the gas-phase dissociative ionization e⁻ + ZnH(NiPr2) → Zn(NiPr2) + H⁺ + 2 e⁻; r2SCAN-D4//ωB97X-D3(BJ) (remark: not checked against measurements); thermochemical threshold at 0 K 17.04 eV
*CH3CH2CH2CH2 → *CH3CH2CH2CH + *H on the Al/Sc-terminated Al3Sc(111) facet; optB88-vdW//rev-vdW-DF2 (remark: not checked against measurements); energy change of the surface reaction, each species adsorbed on its own -0.34 eV
TiSi2 (Cmcm), randomly placed Si vacancies, 6.1 per 100 lattice sites, or 9% of the Si sites; LDA on PBEsol geometries; density of states at the Fermi level 0.41 states/(eV atom)
HNEt2 adsorbed on bare CoSi2(111), ending in a Si-Co-Si trilayer, adsorbed without dissociation, 0.91/nm²; vdW-DF2 (remark: not checked against measurements); energy of adsorption, negative when adsorption is favorable -0.83 eV
N-terminated (10-11) surface of ε-phase TaN with a layer of adsorbed H atoms, cell cross-section 1.12 nm^2; r2SCAN+rVV10//rev-vdW-DF2 (remark: not checked against measurements); average formation energy per adsorbed species at 0.9 per square nanometre, relative to H2 in the gas phase -1.04 eV; average formation energy per adsorbed species at 3.6 per square nanometre, relative to H2 in the gas phase -1.05 eV; average formation energy per adsorbed species at 7.1 per square nanometre, relative to H2 in the gas phase -0.94 eV; average formation energy per adsorbed species at 14.3 per square nanometre, relative to H2 in the gas phase -0.71 eV; average formation energy per adsorbed species at 17.9 per square nanometre, relative to H2 in the gas phase -0.66 eV; average formation energy per adsorbed species at 21.4 per square nanometre, relative to H2 in the gas phase -0.49 eV
threefold-coordinated Si with two O and one Si neighbours and an unpaired dangling bond, near the SiO2/Si(110) interface, 1.4 Å into the amorphous SiO2 from interface 1, total charge 0, reaction: Si-H + H′2 → Si-H′ + HH′; HISS + transition-state theory with a kT/h prefactor (remark: one path at one site in one model; the same calculation in HSE06 missed its lab check); log10 of the zero-point-energy-corrected forward reaction frequency in Hz (s⁻¹) at 125 °C -14.2; log10 of the zero-point-energy-corrected forward reaction frequency in Hz (s⁻¹) at 400 °C -2.9; base-10 logarithm of the reverse rate constant (s⁻¹) including zero-point energy at 125 °C -19.9; base-10 logarithm of the reverse rate constant (s⁻¹) including zero-point energy at 400 °C -6.3
free pair of neutral lithium and nickel atoms, state: lowest found, energy reference: free atoms; scalar-relativistic LDA (remark: not checked against measurements); pair interaction energy at an interatomic distance of 0.7 Å 56.62 eV; pair interaction energy at an interatomic distance of 0.8 Å 31.52 eV; pair interaction energy at an interatomic distance of 0.9 Å 17.42 eV; pair interaction energy at an interatomic distance of 1 Å 9.571 eV; pair interaction energy at an interatomic distance of 1.1 Å 5.179 eV; pair interaction energy at an interatomic distance of 1.2 Å 2.678 eV
wurtzite AlN with Zn on 25% of the cation sites and Sn on 25% of the cation sites, stress-free, one quasi-random Al24Zn12Sn12N48 cell, single domain; r2SCAN+rVV10 (remark: this method missed its lab check); piezoelectric coefficient d33 6.0 pm/V; piezoelectric coefficient d31 -2.7 pm/V; piezoelectric coefficient d15 -4.8 pm/V; piezoelectric strain coefficient d33,f of a laterally clamped film, along c 4.27 pm/V
amorphous InGaZnO4, In atom (neighbours O at 2.05, 2.09, 2.19 and 2.20 Å; nearest metal Zn at 3.05 Å; 4.39 Å from the defect) at an O vacancy (charge +1; the missing O was bonded to 2 In, 1 Ga and 1 Zn; nearest metals Zn at 2.2 Å, In at 2.2 Å, In at 2.4 Å, Ga at 2.8 Å and Zn at 3.2 Å); r²SCAN (remark: a learned potential made the glass; it may ionize in a larger cell; this form is never the stable one in HSE06); s-projected atomic spin population (PAW sphere) 0.005 electrons; spin-up minus spin-down p occupancy of the atom's PAW sphere 0.002 electrons; l = 2 spin population in the atom's PAW augmentation sphere 0.001 electrons
free pair of neutral rhodium and platinum atoms, lowest-lying state found, unrestricted orbitals; scalar-relativistic MP2 (remark: unlike r2SCAN's); difference between the numbers of majority- and minority-spin electrons at 1.3 Å 1; difference between the numbers of majority- and minority-spin electrons at 2 Å 1
amorphous In-Ga-Zn-O (In:Ga:Zn = 1:3:2), Zn atom (neighbours O at 1.96, 1.96, 2.11 and 2.28 Å; nearest metal Zn at 2.74 Å; 1.66 Å from the defect) at an O vacancy (charge +1; the missing O was bonded to 1 In, 1 Ga and 1 Zn; nearest metals Zn at 1.7 Å, Ga at 1.9 Å, In at 2.6 Å, Ga at 3.0 Å and Ga at 3.0 Å); LAK on r2SCAN geometries (remark: a learned potential made the glass; this form is never the stable one in HSE06); s-projected atomic spin population (PAW sphere) 0.031 electrons; spin-up minus spin-down p occupancy of the atom's PAW sphere 0.026 electrons; l = 2 spin population in the atom's PAW augmentation sphere 0.008 electrons
wurtzite aluminum nitride, niobium dopant on an aluminum site (NbAl), chemical potentials referenced to the elemental phases; r2SCAN with HSE06 band edges (remark: not checked against measurements); defect formation energy E^f for a mid-gap Fermi level 3.10 eV; favored charge state for the Fermi level at the gap center 2 e
an O vacancy with added S near the interface of amorphous HfO2 on amorphous InGaZnO4, 0.8 Å into the amorphous InGaZnO4 from interface 1; HISS (remark: one site in one model; one charge is only metastable; the glass itself may hold the carrier; includes a wider rearrangement of the stack; the same calculation in HSE06 missed its lab check); E(+2/+1) − E_V, with E_V of amorphous InGaZnO4 4.04 eV
CH3CH(CH3)OH_ads on iridium (111); RPBE//rev-vdW-DF2 (remark: the same calculation in rev-vdW-DF2 missed its lab check); E_ad (negative = bound) 0.03 eV; ΔE_form with CH4, H2O and H2 gases as the energy reference 2.63 eV
the gas-phase ion-pair formation e⁻ + TeH(NCO) → TeH⁺ + NCO⁻ + e⁻; PBE0-D3(BJ)//ωB97X-D3(BJ) (remark: not checked against measurements); thermochemical threshold at 0 K 8.07 eV
methylated a-SiO2 slab modeling SiOCH, bearing 2.8 Si-CH3 groups and 1.4 OH groups per nm², H2 adsorbed on a full inhibitor layer of methanesulfonic acid (bound by MeSO3H + OH* → CH3SO3* + H2O; 0.7 per nm²), simulation cell cross-section 1.45 nm²; optB88-vdW//r2SCAN+rVV10 (remark: r2SCAN+rVV10 missed its lab check on layers' densities and losses; one patch of a glass that a learned potential made; the slab may have a lower form); energy of molecular adsorption, with negative values meaning bound -0.14 eV
(10-10) face of beta-Si3N4 bearing 4.5 NH2 and 4.5 NH species per square nanometre, Hf atom (in Cl3Hf; bonded to 3 Cl, and to 2 N of the surface) of the adsorbed product of the step N-H* + HfCl4 → N-HfCl3* + HCl, at a coverage of 0.76/nm²; r2SCAN ΔSCF on r2SCAN+rVV10 geometries (remark: not checked against measurements; the product may have lower forms; less sure for a transition metal in a compound); initial-state contribution to the Hf 4f7/2 core-level shift relative to Hf bonded to 4 Cl in gas-phase HfCl4 -1.92 eV
aqueous-phase reaction of F⁻ with Ge(SiH3)2(OH)-H (SiGe cluster model) that breaks the Ge-H bond, 1 M etchant, 3 more waters treated explicitly, associative channel; r2SCAN-D4/SMD//B3LYP-D4 (remark: this method missed its lab check; the change with temperature is unreliable; ωB97M-V's barriers for Ge and SiGe are far above those from measured etch rates); log10 of the Eyring rate constant per bond (s⁻¹) at 80 °C and 1 M etchant -6.8
Ge (Fd-3m) with N on 0.463% of the Ge sites (2.0×10²⁰ cm⁻³), periodic array of neutral dopants, at the undoped r2SCAN lattice, no spin-orbit coupling, conduction band edge taken at L; LAK on r2SCAN geometries (remark: not checked against measurements); CBM-referenced Gamma-valley energy of the dopant-free host 0.032 eV; change with doping in the energy of the zone-centre valley relative to the conduction band edge 0.044 eV; energy of the Δ valley (0.81 of the way from Γ to X) above the conduction band minimum in the undoped host 0.301 eV; doping-induced change in the Δ-valley energy (k = 0.81 ΓX) relative to the conduction band edge -0.038 eV
beta-nickel monoaluminide, aluminum antisite on the nickel site (AlNi); PBEsol (remark: not checked against measurements); formation energy change ΔE_form for a -1.5% hydrostatic change in cell volume 112 meV; formation energy change ΔE_form for a +1.5% hydrostatic change in cell volume -110 meV; E_f(ε) − E_f(0) for biaxial strain ε = -2% in the (001) plane 91 meV; E_f(ε) − E_f(0) for biaxial strain ε = +2% in the (001) plane -117 meV; ΔE^f (σ ∥ [100], ε = -1%) 13 meV; ΔE^f (σ ∥ [100], ε = +1%) -18 meV
*SiH3OCH(CH2N(CH3)2)(CH3) → *dmap + *SiH3 step on nickel (111), dmap: 1-dimethylamino-2-propoxide; r2SCAN+rVV10//rev-vdW-DF2 (remark: the same calculation in rev-vdW-DF2 missed its lab check; the path may rise further; it probably has a faster way to split; only an estimate, as no saddle converged; further bonds break past the saddle); activation energy from the adsorbed reactant 0.15 eV; apparent activation energy relative to the gas-phase reactant -0.74 eV
RP-phase Sr2TiO4, (001)-oriented film under -2% biaxial strain, space group I4/mmm, axes of the ideal Ruddlesden-Popper cell with a ≤ b; r2SCAN+rVV10 (remark: this method missed its lab check; r2SCAN+rVV10 missed a lab check of how strain shifts anatase's soft mode); soft phonon frequency for polarization along a 179 cm-1; ω_soft (E ∥ b) 179 cm-1; c-axis soft-mode frequency 219 cm-1; ratio of the soft-mode dielectric strength to the ionic permittivity along a 0.36; relative weight of the soft mode in the phonon part of the permittivity (E ∥ b) 0.36; soft-mode fraction of the ionic dielectric constant along c 0.33
gaseous RhCp(C2H4), name: (cyclopentadienyl)(ethylene)rhodium; ωB97M-V//ωB97X-D3(BJ); positive-ion energy change on relaxing from the neutral's geometry -0.39 eV; anion relaxation energy (E_relaxed − E_neutral geometry) -0.38 eV
the reaction MoH(Cp)* → Mo(Cp)* + H* on Mo/N-terminated β-Mo2N(001); harmonic transition-state theory on rev-vdW-DF2 (remark: this method missed its lab check on barriers); log10(k_1/s⁻¹), forward step, T = 200 °C 7.3; log10(k_1/s⁻¹), forward step, T = 300 °C 8.5; log10(k_1/s⁻¹), forward step, T = 400 °C 9.3; log10(k_rev/s⁻¹) at 300 °C, per site at unit coverages 10.6
Al/Co-terminated CoAl(110) with adsorbed AlH(CH3); RPBE//rev-vdW-DF2 (remark: the same calculation in rev-vdW-DF2 missed its lab check); E_f relative to Al(s) and CH4(g) -1.12 eV
clean Co(0001) surface, surface Co atom (bonded to 9 Co, and to Pt of the adsorbate; 0.1 Å below the adsorbate-free surface's top heavy atom) beside reacted Pt(MeCp)Me3 (split into C7H10Pt (on Co) and 2 × CH3 (on Co)), at a coverage of 1.19/nm²; RPBE ΔSCF on r2SCAN+rVV10 geometries (remark: its lab check passed, but had no case like this; other products may be lower; about the mean of a spin-split line); Co 2p3/2 core-level shift with respect to the substrate line 0.01 eV
H transfer from adsorbed CH3NH2 to the Ni/Si-terminated NiSi(010) surface (unit cell with b < a < c) to give CH3NH* and H*; harmonic transition-state theory on optB88-vdW//rev-vdW-DF2 (remark: the same calculation in rev-vdW-DF2 missed its lab check on barriers); log10(k_1/s⁻¹), forward step, T = 200 °C 7.4; log10(k_1/s⁻¹), forward step, T = 300 °C 8.3; log10(k_1/s⁻¹), forward step, T = 400 °C 8.9; log10(k_rev/s⁻¹) at 300 °C, per site at unit coverages 4.9; reactive sticking coefficient at 300 °C (log10) 0.0
the reaction Zn(acac)* → Zn* + acac* on Ru(0001), acac: acetylacetonate; r2SCAN+rVV10//rev-vdW-DF2 (remark: the same calculation in rev-vdW-DF2 missed its lab check; the saddle has no imaginary mode on a rigid slab); activation energy from the adsorbed reactant 0.39 eV
reaction HCl* → Cl* + H* on Sc/Si-terminated ScSi(010) (axes c < a < b); harmonic transition-state theory on RPBE//rev-vdW-DF2 (remark: the program warned about an electronic state; probably too high; no saddle, as the path falls straight to the products; a reactant or product has no intact minimum); log10(k_rev/s⁻¹) at 300 °C, per site at unit coverages -6.5
atomic Cl adsorbed on bare WC(0001), ending in W, coverage 1.14 per nm²; r2SCAN+rVV10; d_min(Cl_ads-W_surf) 2.49 angstrom
the aqueous cleavage of the Ge-Sn bond of GeH2(OH)-SnH3 (a cluster model of GeSn) by OH⁻, 3 further explicit waters, etchant at 1 mol/L, direct path with no adduct; B3LYP-D4/C-PCM (remark: this method missed its lab check); Gibbs free energy rise ΔG (25 °C, between the two barrier-defining points of ωB97M-V) 82.7 kJ mol⁻¹
N dangling bond (backed by two Si) with O in place of the N near the interface of Si4O5N2 on Si(001), d_int = 4.5 Å (in a-Si4O5N2, from interface #2); HISS (remark: one site in one model; shallow levels aren't counted); charge state of lowest formation energy over the whole Si band gap 0.00 e